formula & system & method & remark & thermodynamic threshold (T = 0 K) [eV] \\
\hline
gas-phase dissociative electron attachment e⁻ + IrCp(vtms)(CO) → IrCp(CO)⁻ + SiMe3(vinyl) & vtms: vinyltrimethylsilane & ωB97M-V//ωB97X-D3(BJ) & not checked against measurements & 1.17 \\
gas-phase dissociative ionization e⁻ + SiCl2(OtBu) → SiCl(OtBu)⁺ + Cl + 2 e⁻ & - & CCSD(T)//ωB97X-D3(BJ) & not checked against measurements & 11.44 \\
the gas-phase dissociative electron attachment e⁻ + GaCl2(hfac) → GaCl2⁻ + hfac & hfac: hexafluoroacetylacetonato & PBE0-D3(BJ)//ωB97X-D3(BJ) & not checked against measurements & 1.32 \\
gas-phase dissociative ionization e⁻ + Mg(iPr)2 → Mg(iPr)⁺ + iPr + 2 e⁻ & - & ωB97M-V//ωB97X-D3(BJ) & not checked against measurements & 8.37 \\
the gas-phase dissociative ionization e⁻ + CuCp(NH3) → CuCp⁺ + NH3 + 2 e⁻ & - & CCSD(T)//ωB97X-D3(BJ) & not checked against measurements & 9.21 \\
gas-phase dissociative electron attachment e⁻ + Ti(CH2tBu)Cl3 → TiCl3 + CH2tBu⁻ & - & B2GP-PLYP-D3(BJ)//ωB97X-D3(BJ) & not checked against measurements & 2.28 \\
gas-phase dissociative electron attachment e⁻ + Sn(hmds)(OH) → Sn(hmds)⁻ + OH & hmds: bis(trimethylsilyl)amido & ωB97M-V//ωB97X-D3(BJ) & not checked against measurements & 2.93 \\
gas-phase dissociative electron attachment e⁻ + SeH(NEt2) → SeH + NEt2⁻ & - & r²SCAN-D4//ωB97X-D3(BJ) & not checked against measurements & 1.19 \\
the gas-phase dissociative electron attachment e⁻ + Ti(NMe2)3(O2CH) → Ti(NMe2)2(O2CH)⁻ + NMe2 & - & B2GP-PLYP-D3(BJ)//ωB97X-D3(BJ) & not checked against measurements; a ground state's spin is unsure & 3.18 \\
gas-phase electron-impact dissociative ionization e + La(NCO)$_3$ → La(NCO)$_2$⁺ + NCO + 2e & - & B2GP-PLYP-D3(BJ)//ωB97X-D3(BJ) & not checked against measurements & 11.08 \\
gas-phase dissociative electron attachment e⁻ + PdCp2 → PdCp⁻ (rearranged) + Cp & - & PBE0-D3(BJ)//ωB97X-D3(BJ) & not checked against measurements; a ground state's spin is unsure & 1.20 \\
gas-phase ion-pair formation e⁻ + GeMe2(NMe2) → GeMe2⁻ + NMe2⁺ (rearranged) + e⁻ & - & ωB97M-V//ωB97X-D3(BJ) & not checked against measurements & 7.23 \\